DFT results

formula	system	method	remark	result
amorphous SiO2 with 4.1 OH/nm²	reaction [C4H12NSi]* + RuCpEt(CO)2 → [C4H12NSi]Ru(C5H5)Et(CO)* + CO (RuCpEt(CO)2 = dicarbonyl(cyclopentadienyl)(ethyl)ruthenium) at a full inhibitor layer of bis(dimethylamino)dimethylsilane (bound by SiMe2(NMe2)2 + H* → SiC4H12N* + C2H7N; 2.1 per nm²), less one molecule per cell,, 1.45 nm² surface unit cell	r2SCAN+rVV10	not checked against measurements; one patch of a glass that a learned potential made; the reference layer relaxed to a lower form; the slab has a lower form	reaction energy (from the separated reactants to the adsorbed products) 1.14 eV; reaction energy (from the separated reactants to the separated products) 1.34 eV
amorphous HfO2 with 6.7 OH/nm²	reaction Hf(NO3)4 → Hf(NO3)3* + NO3* at a full inhibitor layer of acetic acid (bound by AcOH + OH* → C2H3O2* + H2O; 6.7 per nm²), less one molecule per cell,, 1.19 nm² surface unit cell	r2SCAN+rVV10	not checked against measurements; an unconfirmed saddle; one patch of a glass that a learned potential made	transition-state energy (relative to the separated reactants) 0.07 eV; activation barrier (from the adsorbed state) 1.71 eV; shift of the transition-state energy by the inhibitor (inhibited less uninhibited surface, each at its best site) 2.35 eV
bare (110) face of tungsten	reaction [C3H5O]* + HfCl4 → Cl* + [C3H5O]HfCl3 at a full inhibitor layer of acetone (bound by acetone → C3H5O* + ½ H2; 4.7 per nm²), at a gas pressure of 10 Pa, in a 1.48 nm² simulation cell	transition-state theory on optB88-vdW//r2SCAN+rVV10	not checked against measurements; from a constrained structure, not a true saddle; the top may be a constrained point on the way into the layer; with estimated vibrations	log10 of the net rate per site in s⁻¹, ignoring competing reactions (150 °C) 2.9; log10 of the net rate per site in s⁻¹, ignoring competing reactions (250 °C) 2.1; log10 of the net rate per site in s⁻¹, ignoring competing reactions (350 °C) 1.6
clean, unfunctionalized surface of amorphous Al2O3	reaction Ru(tmm)(CO)3 → Ru(tmm)(CO)2* + CO (Ru(tmm)(CO)3 = tricarbonyl(trimethylenemethane)ruthenium), 1.11 nm² surface unit cell	rev-vdW-DF2//r2SCAN+rVV10	r2SCAN+rVV10 missed its lab check on barriers; one patch of a glass that a learned potential made	transition-state energy (relative to the separated reactants) 0.20 eV
bare Mo(110)	dicarbonyl(methylcyclopentadienyl)(nitrosyl)molybdenum adsorbed on a full inhibitor layer of aniline (bound by aniline → C6H6N* + ½ H2; 2.6 per nm²), 1.54 nm² cell	transition-state theory on rev-vdW-DF2//r2SCAN+rVV10	not checked against measurements; with estimated vibrations	Arrhenius activation energy of molecular desorption (250 °C) 0.51 eV; log10 of the rate constant of molecular desorption in s⁻¹ (150 °C) 11.9; log10 of the rate constant of molecular desorption in s⁻¹ (250 °C) 13.0
clean (100) surface of TiN	RuO4 adsorbed on a full inhibitor layer of hexanethiol (bound by HexSH → C6H13S* + ½ H2; 5.6 per nm²), 1.78 nm² surface unit cell	transition-state theory on rev-vdW-DF2//r2SCAN+rVV10	not checked against measurements; with estimated vibrations	Arrhenius activation energy of molecular desorption (250 °C) 0.32 eV; log10 of the rate constant of molecular desorption in s⁻¹ (150 °C) 11.6; log10 of the rate constant of molecular desorption in s⁻¹ (250 °C) 12.3; log10 of the rate constant of molecular desorption in s⁻¹ (350 °C) 12.8
non-crystalline RuO2 skin on Ru(0001) carrying 3.8 OH groups per nm² (native oxide of ruthenium, modelled)	reaction [C5H7O2]* + MoCl5 → Cl* + [C5H7O2]MoCl4* at a full inhibitor layer of acetylacetone (enol) (bound by Hacac + OH* → C5H7O2* + H2O; 2.5 per nm²), 1.57 nm² surface unit cell	r2SCAN+rVV10	not checked against measurements; one patch of a glass that a learned potential made	reaction energy (from the separated reactants to the adsorbed products) 0.19 eV
bare (0001) face of ruthenium	bis(ethylcyclopentadienyl)ruthenium adsorbed on a full inhibitor layer of 1-octanethiol (bound by OctSH → C8H17S* + ½ H2; 5.7 per nm²), less one molecule per cell,, 1.57 nm² surface unit cell	rev-vdW-DF2//r2SCAN+rVV10	not checked against measurements; the reference layer relaxed to a lower form	molecular adsorption energy (negative if bound) -0.49 eV
bare Cu(111)	reaction Ru(C6H6)(chd) → Ru(chd)* + C6H6* (Ru(C6H6)(chd) = (benzene)(1,3-cyclohexadiene)ruthenium), 0.88 nm² cell, gas at 10 Pa	transition-state theory on r2SCAN+rVV10	this method missed its lab check on sticking probabilities; a by-product's leaving isn't counted; a structure isn't fully relaxed; crowded by its periodic images; from a constrained structure, not a true saddle; with estimated vibrations	log10 of the net rate per site in s⁻¹, ignoring competing reactions (150 °C) -10.0; log10 of the net rate per site in s⁻¹, ignoring competing reactions (250 °C) -8.2; log10 of the net rate per site in s⁻¹, ignoring competing reactions (350 °C) -6.9; log10 of the net rate per site in s⁻¹, ignoring competing reactions (450 °C) -6.1
amorphous Si3N4 surface with 4.3 NH2 nm⁻² and 4.3 NH nm⁻²	bis(N,N'-diisopropylacetamidinato)manganese adsorbed, at a gas pressure of 10 Pa, in a 2.33 nm² simulation cell	transition-state theory on HSE06-D3(BJ)//r2SCAN+rVV10	not checked against measurements; one patch of a glass that a learned potential made; the adsorbed molecule has a nearly broken bond; the slab has a lower form	log10 of the equilibrium fractional coverage by the intact molecule, ignoring reactions (250 °C) -4.0
amorphous MoO3 with 4.1 OH/nm² (model of the native oxide on Mo)	reaction Ru(tmm)(CO)3 → Ru(tmm)(CO)2* + CO (Ru(tmm)(CO)3 = tricarbonyl(trimethylenemethane)ruthenium) at a full inhibitor layer of acetic acid (bound by AcOH + OH* → C2H3O2* + H2O; 4.1 per nm²), 1.46 nm² surface unit cell	r2SCAN+rVV10	not checked against measurements; from a constrained structure, not a true saddle; one patch of a glass that a learned potential made; the reference layer relaxed to a lower form	shift of the transition-state energy by the inhibitor (inhibited less uninhibited surface, each at its best site) 0.41 eV
2×1 reconstruction of Si(100) with one NH2 and one H coadsorbed on each dimer and NH2 at the same end of every dimer in a row	reaction Si-H* + Hf(MeCp)2Me(OMe) → Si-Hf(MeCp)2(OMe)* + CH4 (Hf(MeCp)2Me(OMe) = methoxo(methyl)bis(methylcyclopentadienyl)hafnium), 1.18 nm² surface unit cell	optB88-vdW//r2SCAN+rVV10	not checked against measurements; the gaseous product is hardly bound there	reaction energy (from the separated reactants to the adsorbed products) -0.37 eV
wurtzite CoO(0001) with 5.7 bridging OH per nm² (a model of cobalt's native oxide), carrying the product of Ru(EtCp)2 → C14H17Ru* + H* (by C-H scission, and then H2O leaves to the gas, taking the surface's OH with it)	H2 adsorbed, 1.40 nm² surface unit cell	optB88-vdW//r2SCAN+rVV10	not checked against measurements; the precursor's own reaction is doubtful; this method nearly closes the oxide's gap	molecular adsorption energy (negative if bound) -0.13 eV
amorphous WO3 with 4.1 OH per nm² (a model of tungsten's native oxide)	reaction O-H* + MoCl5 → O-MoCl4* + HCl at a full inhibitor layer of trimethoxy(propyl)silane (bound by Si(nPr)(OMe)3 + H* → SiC5H13O2* + CH4O; 2.0 per nm²), less one molecule per cell,, 1.46 nm² cell, gas at 10 Pa	transition-state theory on rev-vdW-DF2//r2SCAN+rVV10	not checked against measurements; from a constrained structure, not a true saddle; one patch of a glass that a learned potential made; with estimated vibrations	log10 of the net rate per site in s⁻¹, ignoring competing reactions (250 °C) -1.9; log10 of the net rate per site in s⁻¹, ignoring competing reactions (400 °C) -1.5; log10 of the net rate per site in s⁻¹, ignoring competing reactions (550 °C) -1.3
hydroxylated hexagonal La2O3(0001) slab with a surface OH concentration of 10.0 nm⁻²	reaction [C6H6N]* + MoO2Cl2 → Cl* + [C6H6N]MoO2Cl at a full inhibitor layer of aniline (bound by aniline + OH* → C6H6N* + H2O; 3.3 per nm²), at a gas pressure of 10 Pa, in a 1.20 nm² simulation cell	transition-state theory on optB88-vdW//r2SCAN+rVV10	not checked against measurements; from a constrained structure, not a true saddle; other bonds change too; the constraint may raise the top; the separated products may be too high; the slab has a lower form; the surface has many forms, and lower ones may exist; with estimated vibrations	log10 of the net rate per site in s⁻¹, ignoring competing reactions (250 °C) 0.7; log10 of the net rate per site in s⁻¹, ignoring competing reactions (400 °C) 0.3; log10 of the net rate per site in s⁻¹, ignoring competing reactions (550 °C) 0.0
bare (0001) face of cobalt	reaction C5H14NSi* + H2O → SiMe3(NMe2) + OH* at a full inhibitor layer of (dimethylamino)trimethylsilane (bound by SiMe3(NMe2) → SiC5H14N* + ½ H2; 2.0 per nm²), 1.47 nm² surface unit cell	optB88-vdW//r2SCAN+rVV10	r2SCAN+rVV10 missed its lab check on layers' densities and losses	activation barrier (from the adsorbed state) 0.85 eV; transition-state energy (relative to the separated reactants) 0.39 eV; largest barrier from a minimum on the path itself 0.85 eV; reaction energy (from the separated reactants to the adsorbed products) -0.94 eV; reaction energy (from the separated reactants to the separated products) 0.04 eV; desorption energy of the gaseous product 0.99 eV